Simulation summary

r2SCAN ΔSCF on r2SCAN+rVV10 geometries gives a Cl atom (bonded to Ta, and to 2 Hf of the surface) of intact adsorbed TaCl5 on bare (001) surface of monoclinic HfO$_2$ (surface concentration Γ = 0.95 nm⁻²) (remark: its lab check passed, but had no case like this; the surface is metastable, as it has a lower form; at best metastable, as a reacted form is lower) an E$_B$(Cl 2p3/2) (adsorbate-free surface E$_{vac}$ = 0, calibrated to one experimental line) of 205.09 eV. PBEsol ΔSCF on r2SCAN+rVV10 geometries predicts that a Cl atom (bonded to Si; Cl-Si 2.20 Å) of intact adsorbed Si2Cl6 on bare Si$_{0.5}$Ge$_{0.5}$(100) slab with surface dimers buckled in a p(2 × 2) pattern (surface concentration Γ = 0.82 nm⁻²) (remark: its lab check passed, but had no case like this; one random arrangement of the alloy; at best metastable, as a reacted form is lower) has an E$_B$(Cl 2p3/2) (adsorbate-free surface E$_{vac}$ = 0, calibrated to one experimental line) of 203.15 eV. r2SCAN ΔSCF on r2SCAN+rVV10 geometries gives a Cl atom (bonded to 2 F, and to O of the surface) of intact adsorbed ClF3 on hydroxylated anatase TiO$_2$(001) surface (4.7 terminal OH/nm²) (surface concentration Γ = 0.78 nm⁻²) (remark: its lab check passed, but had no case like this; the real surface's full reconstruction is left out; partly dissociated, with a bond stretched by over 18%; less sure, as electrons probably drifted into a level that the hole pulls down; functionals disagree widely) an E$_B$(Cl 2p3/2) (adsorbate-free surface E$_{vac}$ = 0, calibrated to one experimental line) of 208.83 eV. r2SCAN ΔSCF on r2SCAN+rVV10 geometries gives a Cl atom (bonded to Si of the surface) of the adsorbed product of the step SiCl3* → SiCl2* + Cl* (earlier: Si2Cl6 dissociates at its bond to SiCl3; SiCl3 = trichlorosilyl) on bare β-Si3N4(0001) (coverage 0.67 per nm²) (remark: its lab check passed, but had no case like this; the surface is metastable, as it has a lower form; the product may have lower forms) an E$_B$(Cl 2p3/2) (adsorbate-free surface E$_{vac}$ = 0, calibrated to one experimental line) of 204.36 eV. RPBE ΔSCF on r2SCAN+rVV10 geometries gives a Cl atom (bonded to Nb, and to Ru of the surface; one of 2 alike) of intact adsorbed NbCl5 on Ru(0001), with a quarter layer of O in hcp hollows (2×2) (coverage 0.99 per nm²) (remark: its lab check passed, but had no case like this) an E$_B$(Cl 2p3/2) (E$_F$ = 0, calibrated to one experimental line) of 198.56 eV. r2SCAN ΔSCF on r2SCAN+rVV10 geometries gives a Cl atom (in Cl3Hf; bonded to Hf; Cl-Hf 2.33 Å; one of 2 alike) of the adsorbed product of the step HfCl4 → HfCl3* + Cl* on bare InAs(110) (coverage 0.64 per nm²) (remark: its lab check passed, but had no case like this; the product may have lower forms) an E$_B$(Cl 2p3/2) (adsorbate-free surface E$_{vac}$ = 0, calibrated to one experimental line) of 204.66 eV. HSE06 ΔSCF on r2SCAN+rVV10 geometries gives a Cl atom (bonded to Si, and to Zr of the surface; accepting an H bond from O) of intact adsorbed Si(nPr)Cl3 on hydroxylated monoclinic ZrO2(-111), with 4.5 bridging OH per nm² (coverage 0.75 per nm²) (remark: its lab check passed, but had no case like this; partly dissociated, with a bond stretched by over 18%; at best metastable, as a reacted form is lower; a bond of the surface opens) an E$_B$(Cl 2p3/2) (adsorbate-free surface E$_{vac}$ = 0, calibrated to one experimental line) of 203.63 eV. RPBE ΔSCF on r2SCAN+rVV10 geometries gives a Cl atom (bonded to 4 Cu of the surface) of the adsorbed product of the step SiH2Cl2 → SiH2Cl* + Cl* on uncovered (100) face of copper (surface concentration Γ = 0.99 nm⁻²) (remark: its lab check passed, but had no case like this; the product may have lower forms) an E$_B$(Cl 2p3/2) (E$_F$ = 0, calibrated to one experimental line) of 198.75 eV. HSE06 ΔSCF on r2SCAN+rVV10 geometries predicts that a Cl atom (bonded to Cl, and to Al of the surface) of intact adsorbed Cl2 on amorphous Al$_2$O$_3$ with 7.2 F atoms/nm² (surface concentration Γ = 0.90 nm⁻²) (remark: its lab check passed, but had no case like this; one small patch, and a learned potential made the glass; the surface is metastable, as it has a lower form; less sure, as electrons probably drifted into a level that the hole pulls down) has an E$_B$(Cl 2p3/2) (adsorbate-free surface E$_{vac}$ = 0, calibrated to one experimental line) of 207.99 eV. PBEsol ΔSCF on r2SCAN+rVV10 geometries gives a Cl atom (in Cl2HSi; bonded to Si; Cl-Si 2.11 Å) of reacted SiHCl3 (split into Cl2HSi (on O) and Cl (on Zn)) on hydroxylated wurtzite ZnO(0001), with 5.6 bridging OH per nm² (coverage 0.92 per nm²) (remark: its lab check passed, but had no case like this; the slab has an unscreened polarization field; the slab's own field lowers the top's lines by roughly 0.2 eV against the substrate's; other products may be lower) an E$_B$(Cl 2p3/2) (adsorbate-free surface E$_{vac}$ = 0, calibrated to one experimental line) of 203.29 eV. PBEsol ΔSCF on r2SCAN+rVV10 geometries gives a Cl atom (bonded to 2 Ga of the surface) of reacted ZrCl4 (split into Cl3Zr (on Ga and O) and Cl (on Ga)) on bare (010) β-Ga$_2$O$_3$ (surface concentration Γ = 0.73 nm⁻²) (remark: its lab check passed, but had no case like this; the surface is metastable, as it has a lower form; other products may be lower) an E$_B$(Cl 2p3/2) (adsorbate-free surface E$_{vac}$ = 0, calibrated to one experimental line) of 205.62 eV. HSE06 ΔSCF on r2SCAN+rVV10 geometries predicts that a Cl atom (in Cl2Hf; bonded to Hf; accepting an H bond from O; one of 2 alike) of the adsorbed product of the step O-HfCl3* + H → O-HfCl2* + HCl (earlier: HfCl4 binds at O-H and loses Cl as HCl) on hydroxylated α-cristobalite SiO$_2$(101) (single silanols, 4.9 OH/nm²) (surface concentration Γ = 0.61 nm⁻²) (remark: its lab check passed, but had no case like this; the product may have lower forms) has an E$_B$(Cl 2p3/2) (adsorbate-free surface E$_{vac}$ = 0, calibrated to one experimental line) of 204.34 eV. PBEsol ΔSCF on r2SCAN+rVV10 geometries predicts that a Cl atom (bonded to 3 Mo of the surface) of reacted SiH3Cl (split into SiH2 (on Mo), H (on Mo) and Cl (on Mo)) on uncovered (110) face of molybdenum (surface concentration Γ = 0.89 nm⁻²) (remark: its lab check passed, but had no case like this; other products may be lower) has an E$_B$(Cl 2p3/2) (E$_F$ = 0, calibrated to one experimental line) of 199.43 eV. PBEsol ΔSCF on r2SCAN+rVV10 geometries predicts that a Cl atom (in Cl3Sn; bonded to Sn; accepting an H bond from O; one of 3 alike) of reacted SnCl4 (split into Cl3Sn (on Si) and Cl (on Si)) on Si(100)-(2×1):H,OH with one of each on every dimer and all OH along the same edge of the row (surface concentration Γ = 0.85 nm⁻²) (remark: its lab check passed, but had no case like this; the surface is metastable, as it has a lower form; other products may be lower) has an E$_B$(Cl 2p3/2) (adsorbate-free surface E$_{vac}$ = 0, calibrated to one experimental line) of 203.35 eV. PBEsol ΔSCF on r2SCAN+rVV10 geometries predicts that a Cl atom (bonded to Mo; one of 2 alike) of intact adsorbed MoO2Cl2 on Ge(100)-(2×1):H,OH with one of each on every dimer and all OH along the same edge of the row (surface concentration Γ = 0.78 nm⁻²) (remark: its lab check passed, but had no case like this; less sure, as electrons probably drifted into a level that the hole pulls down) has an E$_B$(Cl 2p3/2) (adsorbate-free surface E$_{vac}$ = 0, calibrated to one experimental line) of 203.57 eV. PBEsol ΔSCF on r2SCAN+rVV10 geometries gives a Cl atom (in ClH2Si; bonded to Si) of the adsorbed product of the step SiH2Cl2 → SiH2Cl* + Cl* on uncovered (110) face of tantalum (surface concentration Γ = 0.81 nm⁻²) (remark: its lab check passed, but had no case like this; the product may have lower forms) an E$_B$(Cl 2p3/2) (E$_F$ = 0, calibrated to one experimental line) of 199.16 eV.